Calculated properties

DFT (r2SCAN) gives Zn$_6$AuPd$_5$ in Cmmm an avg. Bader charge (Pd) of -0.45 e, an avg. Bader charge (Au) of -0.64 e and an avg. Bader charge (Zn) of 0.48 e.

DFT (r2SCAN) gives Be$_4$FrAs$_3$ in P4/mmm an avg. Bader charge (Fr) of 0.76 e, an avg. Bader charge (Be) of 1.58 e and an avg. Bader charge (As) of -2.37 e.

hybrid DFT (HSE06) predicts that CuGe$_2$P$_3$ in Imm2 has a calculated smallest direct band-gap energy E$_g$,dir of 0.60 eV, a calculated fundamental gap including spin–orbit effects of 0.33 eV and a calculated direct band gap with SOC of 0.61 eV. In experiments on CuGe2P3 (E1, F-43m), the optical gap is 0.9 eV (powder, 300 K, diffuse reflection). In experiments on CuGe2P3 (phase not stated), the band gap is 0.9 eV (298 K).

DFT (r2SCAN) gives NbPt4 in Imma a CIE L* of 83, an a* of 0.00, a CIELAB b* of -1 and a CIELAB chroma C* of 1.

DFT (r2SCAN) gives Al$_4$Pd$_2$CaBa in Amm2 a barium electric field gradient (V$_{zz}$) of -8.61 ×10²¹ V/m², an asymmetry parameter of the electric field gradient at Ba of 0.86, a Ba NQCC (absolute value) of 49.2 MHz, a frequency of the uppermost Ba NQR line of 27.4 MHz, a calcium electric field gradient (V$_{zz}$) of -3.07 ×10²¹ V/m² and an asymmetry parameter of the electric field gradient at Ca of 0.87.

DFT (r2SCAN) gives K$_2$GeSi$_3$O$_9$ in P6$_3$/m an electron band mass of 0.47 m0.

DFT (r2SCAN) predicts that SrSbTeO$_6$ in P$\bar{3}$1c has a formation energy of -1.75 eV per atom.

DFT (r2SCAN) predicts that V$_2$Nb$_4$Si$_5$ in Ibam has a stiffness matrix element C$_{44}$ of 110 GPa, a stiffness matrix element C$_{55}$ of 133 GPa and a stiffness matrix element C$_{66}$ of 126 GPa.